First-principles data

At the r²SCAN level, Ca2BiO2(PO4) (Cmc21) shows a r2SCAN-calculated ε_inf of 3.38.